Simulation summary

Task: estimate the HSE06 on r²SCAN geometries result for a Ga atom (bonded to 4 O at 1.83 to 1.86 Å) in amorphous In-Ga-Zn oxide (In:Ga:Zn = 1:4:1) (defect-free, quenched sample 6) (remark: such values missed their lab check; a learned potential made the glass).
Answer: ⁷¹Ga quadrupolar coupling constant C_Q 6.2 MHz

Q: What does DFT (r2SCAN) give for a Ga atom (bonded to 5 O; to 4 O without the defect; 3.58 Å from the defect) at an O vacancy (charge +2; the missing O was bonded to 3 Ga; nearest metals Ga at 2.0 Å, Ga at 2.1 Å, Ga at 2.7 Å, Ga at 2.9 Å and Ga at 3.3 Å) in amorphous gallium-zinc oxide (5:1 Ga:Zn) (remark: such values missed their lab check; a learned potential made the glass; includes a lasting rearrangement of the glass)?
A: The ⁷¹Ga quadrupolar coupling constant C_Q is -13.0 MHz and the ηQ is 0.52.

Task: estimate the LAK on r²SCAN geometries result for a Ga atom (bonded to 4 O; 3.58 Å from the defect) at an O vacancy holding one H (charge +1; as H on metal; the missing O was bonded to 2 Ga and 1 Zn; nearest metals Zn at 1.9 Å, Ga at 2.0 Å, Ga at 3.1 Å, Zn at 3.3 Å and Zn at 3.5 Å) in amorphous gallium-zinc oxide (1:1 Ga:Zn) (remark: such values missed their lab check; a learned potential made the glass).
Answer: ⁷¹Ga quadrupolar coupling constant C_Q 18.9 MHz

Q: What does HSE06 on r²SCAN geometries give for a Ga atom (bonded to 4 O; 3.94 Å from the defect) at interstitial H (charge +1; as a hydroxyl; nearest metals Zn at 2.3 Å, Zn at 2.4 Å, Ga at 2.5 Å, Zn at 2.5 Å and Zn at 2.5 Å) in amorphous gallium-zinc oxide (1:2 Ga:Zn) (remark: such values missed their lab check; a learned potential made the glass; the sign means little, as η is near 1)?
A: The ⁷¹Ga quadrupolar coupling constant C_Q is -7.8 MHz.

Task: estimate the HSE06 on r²SCAN geometries result for a Ga atom (bonded to 4 O; 3.02 Å from the defect) at interstitial H (charge -1; as a hydroxyl; nearest metals Ga at 2.5 Å, In at 2.7 Å, In at 2.8 Å, In at 3.0 Å and Ga at 3.0 Å) in amorphous oxide with a metal composition of In:Ga:Zn = 2:3:1 (remark: such values missed their lab check; a learned potential made the glass; it may ionize in a larger cell; metals trap two of the electrons, and in HSE06 such forms are almost never as stable as charge +1).
Answer: ⁷¹Ga quadrupolar coupling constant C_Q 11.0 MHz

Task: estimate the HSE06 on r²SCAN geometries result for a Ga atom (bonded to 5 O; 2.00 Å from the defect) at an O vacancy (charge 0; the missing O was bonded to 4 Ga; nearest metals Ga at 2.0 Å, Ga at 2.1 Å, Ga at 2.3 Å, Ga at 2.3 Å and Ga at 3.1 Å) in amorphous Ga2O3 (remark: such values missed their lab check; a learned potential made the glass; the sign means little, as η is near 1).
Answer: ⁷¹Ga quadrupolar coupling constant C_Q 19.7 MHz

Q: What does LAK on r²SCAN geometries give for a Ga atom (bonded to 4 O; 3.75 Å from the defect) at an O vacancy (charge +2; the missing O was bonded to 2 In and 1 Ga; nearest metals In at 2.3 Å, In at 2.4 Å, Ga at 3.3 Å, In at 3.4 Å and In at 3.6 Å) in amorphous In-Ga oxide (In:Ga = 1:1) (remark: such values missed their lab check; a learned potential made the glass)?
A: The ⁷¹Ga quadrupolar coupling constant C_Q is -14.1 MHz.

Task: estimate the DFT (r2SCAN) result for a Ga atom (bonded to 4 O; 2.75 Å from the defect) at an O vacancy holding two H (charge 0; as two H on metals; the missing O was bonded to 2 In and 2 Zn; nearest metals In at 2.0 Å, Zn at 2.0 Å, Zn at 2.2 Å, In at 2.7 Å and Ga at 3.3 Å) in a-InGaZnO₄ obtained at a quenching rate of 3 K ps⁻¹ (remark: such values missed their lab check; a learned potential made the glass).
Answer: ⁷¹Ga quadrupolar coupling constant C_Q -21.2 MHz and ηQ 0.79

Task: estimate the LAK on r²SCAN geometries result for a Ga atom (with a share of the trapped electrons; neighbours O at 1.84, 1.87 and 1.90 Å; nearest metal Zn at 2.45 Å; 2.87 Å from the defect) at an O vacancy holding one H (charge -1; as H on metal; the missing O was bonded to 2 In and 2 Zn; nearest metals In at 2.2 Å, In at 2.3 Å, Zn at 2.4 Å, Ga at 2.9 Å and Zn at 3.0 Å) in amorphous In-Ga-Zn oxide (In:Ga:Zn = 2:1:3) (remark: such values missed their lab check; a learned potential made the glass; it may ionize in a larger cell; metals trap two of the electrons, and in HSE06 such forms are almost never as stable as charge +1; the sign means little, as η is near 1).
Answer: ⁷¹Ga quadrupolar coupling constant C_Q 15.4 MHz and ηQ 0.99

Task: estimate the HSE06 on r²SCAN geometries result for a Ga atom (bonded to 4 O; 3.73 Å from the defect) at an O vacancy (charge 0; the missing O was bonded to 2 Ga and 1 Zn; nearest metals Ga at 1.4 Å, Ga at 1.6 Å, Zn at 2.4 Å, Ga at 3.1 Å and Ga at 3.3 Å) in amorphous gallium-zinc oxide (2:1 Ga:Zn) (remark: such values missed their lab check; a learned potential made the glass).
Answer: ⁷¹Ga quadrupolar coupling constant C_Q 22.9 MHz

Task: estimate the DFT (r2SCAN) result for a Ga atom (bonded to 5 O; 3.90 Å from the defect) at an O vacancy with one H 2.2 Å away (charge -1; as H on metal; the missing O was bonded to 3 Ga; the metals nearest to the vacant site are Ga at 1.5 Å, Ga at 1.6 Å, Ga at 2.2 Å, In at 3.2 Å and Ga at 3.4 Å) in amorphous indium-gallium oxide (1:5 In:Ga) (remark: such values missed their lab check; a learned potential made the glass; metals trap two of the electrons, and in HSE06 such forms are almost never as stable as charge +1).
Answer: ⁷¹Ga quadrupolar coupling constant C_Q -16.5 MHz and ηQ 0.85

Q: What does DFT (r2SCAN) give for a Ga atom (bonded to 4 O at 1.81 to 1.88 Å) in amorphous oxide with a metal composition of In:Ga:Zn = 3:1:1 (defect-free quenched configuration #8) (remark: such values missed their lab check; a learned potential made the glass)?
A: The ⁷¹Ga quadrupolar coupling constant C_Q is -14.4 MHz and the ηQ is 0.41.

Q: What does DFT (r2SCAN) give for a Ga atom (bonded to 4 O at 1.83 to 1.90 Å) in amorphous indium-gallium oxide (2:1 In:Ga) (defect-free quenched configuration #3) (remark: such values missed their lab check; a learned potential made the glass)?
A: The ⁷¹Ga quadrupolar coupling constant C_Q is -18.1 MHz and the ηQ is 0.64.

Q: What does DFT (r2SCAN) give for a Ga atom (neighbours O at 1.81, 1.86 and 1.93 Å; H at 1.58 Å; nearest metal Ga at 3.18 Å; 1.58 Å from the defect) at an O vacancy holding one H (charge -1; as H on metal; the missing O was bonded to 2 In and 1 Ga; nearest metals Ga at 1.6 Å, In at 2.4 Å, In at 2.5 Å, Ga at 3.2 Å and Ga at 3.4 Å) in amorphous indium-gallium oxide (1:2 In:Ga) (remark: such values missed their lab check; a learned potential made the glass; metals trap two of the electrons, and in HSE06 such forms are almost never as stable as charge +1; includes a lasting rearrangement of the glass; the sign means little, as η is near 1)?
A: The ⁷¹Ga quadrupolar coupling constant C_Q is -22.2 MHz and the ηQ is 0.93.

Task: estimate the DFT (r2SCAN) result for a Ga atom (bonded to 6 O; to 5 O without the defect; 2.66 Å from the defect) at interstitial H (charge +1; as a hydroxyl; nearest metals Ga at 2.7 Å, In at 2.7 Å, In at 2.8 Å, In at 2.9 Å and In at 3.0 Å) in amorphous oxide with a metal composition of In:Ga:Zn = 4:1:1 (remark: such values missed their lab check; a learned potential made the glass; includes a lasting rearrangement of the glass).
Answer: ⁷¹Ga quadrupolar coupling constant C_Q 7.1 MHz and ηQ 0.17

Task: estimate the LAK on r²SCAN geometries result for a Ga atom (with a share of the trapped electrons; neighbours O at 1.87, 1.93, 1.98 and 2.24 Å; nearest metal In at 2.58 Å; 1.64 Å from the defect) at an O vacancy (charge 0; the missing O was bonded to 1 In, 2 Ga and 1 Zn; nearest metals In at 1.6 Å, Ga at 1.6 Å, Ga at 2.7 Å, Zn at 3.1 Å and Ga at 3.2 Å) in amorphous oxide with a metal composition of In:Ga:Zn = 3:2:1 (remark: such values missed their lab check; a learned potential made the glass; the structure isn't a minimum in HSE06; the sign means little, as η is near 1).
Answer: ⁷¹Ga quadrupolar coupling constant C_Q -14.9 MHz and ηQ 0.98